We ran MACE-MPA-0 (machine-learned potential) on HfSnS4 (Imma, No. 74) and found that its heat of formation is -1.0 eV per atom.
When CoSbS2Te2 (P-6m2, No. 187) is calculated with DFT-PBEsol, the mean atomic volume is 21 Å³ per atom.
When In4AlGaN3P3 (P3m1) is calculated with PET-OMat-S (machine-learned potential), the mean atomic volume is 19 Å³ per atom.
We ran DFT-PBE on Cs3RbCl4 (Cmmm) (-1% biaxial strain in the (001) plane) and found that its strain energy is 1.072 meV per atom and its avg. in-plane stress (+ = tension) is -0.391 GPa.
When L21 TiFe2Sn ((001)-plane biaxial strain: -0.8%) is calculated with DFT-r2SCAN, the strain energy is 2.442 meV per atom and the avg. in-plane stress (+ = tension) is -3.385 GPa.
When Ti6C5N (P-3m1, No. 164) is calculated with DFT-PBEsol, the calculated energy gap is 0.0 eV.
We ran DFT-r2SCAN on ordered LaTa0.5Nb0.5O4 (C2, No. 5) ((100)-plane biaxial strain: -1.5%) and found that its mean atomic volume is 14 Å³ per atom.
When an isolated sheet of SnS2 (under an in-plane biaxial strain of +2%) is calculated with TPSS, the electron affinity χ is 5.3 eV.